Computed values

A Se vacancy (V(Se)) in bismuth indium tin selenide Bi3InSn2Se8 (C2/m) (lattice site 4i, frac. coords [0.12, 0, 0.46]) was studied in HSE06 (remark: further charges may be stable), where its transition level above valence band (+2/+1) equals 0.65 eV, its transition level below conduction band (+2/+1) equals 0.00 eV, its transition level above valence band (+1/0) equals 0.65 eV and its transition level below conduction band (+1/0) equals 0.00 eV.

Zn on the Ag site (Zn(Ag)) in silver zinc gallium selenide AgZn2GaSe4 (I-42m) was studied in r²SCAN with HSE06 band edges, where its transition level above valence band (+1/0) equals 1.82 eV and its transition level below conduction band (+1/0) equals 0.02 eV.